DFT results

pair of neutral Mg and Y atoms in vacuum, lowest state found, referenced to the free atoms
functional: scalar-relativistic r2SCAN
remark: not checked against measurements
potential energy of interaction with the atoms 1.1 Å apart: 68.71 eV
potential energy of interaction with the atoms 1.2 Å apart: 47.82 eV
potential energy of interaction with the atoms 1.3 Å apart: 33.19 eV
potential energy of interaction with the atoms 1.4 Å apart: 23.21 eV
potential energy of interaction with the atoms 1.5 Å apart: 16.46 eV
potential energy of interaction with the atoms 1.6 Å apart: 11.90 eV

pair of neutral Mn and Fe atoms in vacuum, lowest state found, referenced to the free atoms
functional: scalar-relativistic Hartree-Fock
remark: not checked against measurements
potential energy of interaction with the atoms 0.5 Å apart: 1094.1 eV
potential energy of interaction with the atoms 0.6 Å apart: 553.3 eV
potential energy of interaction with the atoms 0.7 Å apart: 300.6 eV
potential energy of interaction with the atoms 0.8 Å apart: 174.8 eV
potential energy of interaction with the atoms 0.9 Å apart: 105.9 eV
potential energy of interaction with the atoms 1 Å apart: 66.56 eV

pair of neutral V and Fe atoms in vacuum, lowest state found, referenced to the free atoms
functional: scalar-relativistic CCSD(T)
remark: not checked against measurements
potential energy of interaction with the atoms 1.2 Å apart: 13.41 eV

pair of neutral Au and Hg atoms in vacuum, lowest state found, referenced to the free atoms
functional: scalar-relativistic LDA
remark: not checked against measurements
potential energy of interaction with the atoms 1.6 Å apart: 27.31 eV
potential energy of interaction with the atoms 1.8 Å apart: 10.09 eV
potential energy of interaction with the atoms 2 Å apart: 2.840 eV
potential energy of interaction with the atoms 2.2 Å apart: -0.001 eV
potential energy of interaction with the atoms 2.4 Å apart: -0.939 eV
potential energy of interaction with the atoms 2.6 Å apart: -1.098 eV

an isolated pair of neutral Ne and In atoms, lowest electronic state found, relative to the separate atoms
functional: scalar-relativistic LDA
remark: not checked against measurements
potential energy of interaction with the atoms 1.8 Å apart: 2.371 eV
potential energy of interaction with the atoms 2 Å apart: 1.004 eV
potential energy of interaction with the atoms 2.2 Å apart: 0.399 eV
potential energy of interaction with the atoms 2.4 Å apart: 0.128 eV
potential energy of interaction with the atoms 2.6 Å apart: 0.011 eV
potential energy of interaction with the atoms 2.8 Å apart: -0.034 eV

pair of neutral Mg and Os atoms in vacuum, lowest state found, referenced to the free atoms
functional: scalar-relativistic CCSD(T)
remark: not checked against measurements; lacks spin-orbit coupling, which matters here
potential energy of interaction with the atoms 1 Å apart: 108.9 eV
potential energy of interaction with the atoms 1.1 Å apart: 69.74 eV
potential energy of interaction with the atoms 1.2 Å apart: 45.12 eV
potential energy of interaction with the atoms 1.3 Å apart: 29.81 eV
potential energy of interaction with the atoms 1.4 Å apart: 20.31 eV
potential energy of interaction with the atoms 1.5 Å apart: 13.61 eV

pair of neutral O and Zr atoms in vacuum, lowest state found, referenced to the free atoms
functional: scalar-relativistic Hartree-Fock
remark: not checked against measurements
potential energy of interaction with the atoms 1 Å apart: 38.67 eV
potential energy of interaction with the atoms 1.1 Å apart: 20.61 eV
potential energy of interaction with the atoms 1.2 Å apart: 9.874 eV
potential energy of interaction with the atoms 1.3 Å apart: 3.350 eV
potential energy of interaction with the atoms 1.4 Å apart: -0.601 eV
potential energy of interaction with the atoms 1.5 Å apart: -2.872 eV

pair of neutral Be and Al atoms in vacuum, lowest state found, referenced to the free atoms
functional: scalar-relativistic MP2
remark: not checked against measurements
potential energy of interaction with the atoms 1.2 Å apart: 12.06 eV
potential energy of interaction with the atoms 1.3 Å apart: 8.651 eV
potential energy of interaction with the atoms 1.4 Å apart: 6.037 eV
potential energy of interaction with the atoms 1.5 Å apart: 4.080 eV
potential energy of interaction with the atoms 1.6 Å apart: 2.667 eV
potential energy of interaction with the atoms 1.8 Å apart: 1.052 eV

pair of neutral Cs and Os atoms in vacuum, lowest state found, referenced to the free atoms
functional: scalar-relativistic CCSD(T)
remark: not checked against measurements; less sure, as one determinant describes the pair poorly
potential energy of interaction with the atoms 1 Å apart: 335.6 eV

an isolated pair of neutral Mo and Re atoms, lowest electronic state found, relative to the separate atoms
functional: scalar-relativistic PBE0
remark: not checked against measurements; lacks spin-orbit coupling, which matters here
potential energy of interaction with the atoms 1.1 Å apart: 130.8 eV
potential energy of interaction with the atoms 1.2 Å apart: 76.95 eV
potential energy of interaction with the atoms 1.3 Å apart: 44.06 eV
potential energy of interaction with the atoms 1.4 Å apart: 24.02 eV
potential energy of interaction with the atoms 1.5 Å apart: 12.02 eV
potential energy of interaction with the atoms 1.6 Å apart: 5.081 eV

pair of neutral B and Kr atoms in vacuum, lowest state found, referenced to the free atoms
functional: scalar-relativistic PBE0
remark: not checked against measurements
potential energy of interaction with the atoms 2.6 Å apart: 0.108 eV
potential energy of interaction with the atoms 2.8 Å apart: 0.037 eV
potential energy of interaction with the atoms 3 Å apart: 0.005 eV

pair of neutral Cr and Bi atoms in vacuum, lowest state found, referenced to the free atoms
functional: scalar-relativistic Hartree-Fock
remark: not checked against measurements; lacks spin-orbit coupling, which matters here
potential energy of interaction with the atoms 1.8 Å apart: 10.05 eV
potential energy of interaction with the atoms 2 Å apart: 4.648 eV
potential energy of interaction with the atoms 2.2 Å apart: 1.989 eV
potential energy of interaction with the atoms 2.4 Å apart: 0.700 eV